Crystal	Space group	Functional	Result
I₂Cl	#5	r²SCAN+rVV10	mean Bader charge (I) 0.20 e; mean Bader charge (Cl) -0.40 e
NaFe3Al6Si6O21(BO3)3F	R3m	r²SCAN+U	mean Bader charge (Na) 0.91 e; mean Bader charge (Fe) 1.95 e; mean Bader charge (Al) 2.60 e; mean Bader charge (Si) 3.34 e; mean Bader charge (B) 2.44 e; mean Bader charge (O) -1.63 e
Al₄Zn₅	#139	r²SCAN	mean Bader charge (Zn) -0.36 e; mean Bader charge (Al) 0.45 e
Al₇Ag	#69	r²SCAN	mean Bader charge (Ag) -1.08 e; mean Bader charge (Al) 0.15 e
Pt₆RhBa₃B₂	#166	r²SCAN	mean Bader charge (Ba) 1.23 e; mean Bader charge (Rh) -0.49 e; mean Bader charge (Pt) -0.63 e; mean Bader charge (B) 0.30 e
CuPdPuO6	P-1	r²SCAN+U	mean Bader charge (Cu) 1.31 e; mean Bader charge (Pd) 1.46 e; mean Bader charge (Pu) 2.65 e; mean Bader charge (O) -0.90 e
BaIn11	I41/amd	r²SCAN	mean Bader charge (Ba) 1.29 e; mean Bader charge (In) -0.12 e
Au₄Pd₃Mn₂	#12	r²SCAN	mean Bader charge (Mn) 0.98 e; mean Bader charge (Pd) -0.21 e; mean Bader charge (Au) -0.33 e
Zn₂PtZr	#63	r²SCAN	mean Bader charge (Zr) 1.67 e; mean Bader charge (Pt) -1.62 e; mean Bader charge (Zn) -0.02 e
Hf2VAl3	R-3m	r²SCAN	mean Bader charge (Hf) 0.95 e; mean Bader charge (V) -0.12 e; mean Bader charge (Al) -0.59 e
CsLuMnSe3	Cmcm	r²SCAN+rVV10	mean Bader charge (Cs) 0.81 e; mean Bader charge (Lu) 1.91 e; mean Bader charge (Mn) 1.03 e; mean Bader charge (Se) -1.25 e
ThSr₃S₇	#44	r²SCAN+rVV10	mean Bader charge (Sr) 1.54 e; mean Bader charge (Th) 2.35 e; mean Bader charge (S) -1.00 e
In₂MnHf₆	#189	r²SCAN	mean Bader charge (Hf) 0.81 e; mean Bader charge (Mn) -2.00 e; mean Bader charge (In) -1.44 e
AlLa₄Ge	#216	r²SCAN	mean Bader charge (La) 0.79 e; mean Bader charge (Al) -1.22 e; mean Bader charge (Ge) -1.90 e
BaY2Mo4O16	C2/c	r²SCAN	mean Bader charge (Ba) 1.73 e; mean Bader charge (Y) 2.33 e; mean Bader charge (Mo) 2.75 e; mean Bader charge (O) -1.09 e
Ga₅IrNi₄	#123	r²SCAN	mean Bader charge (Ni) -0.34 e; mean Bader charge (Ir) -0.93 e; mean Bader charge (Ga) 0.46 e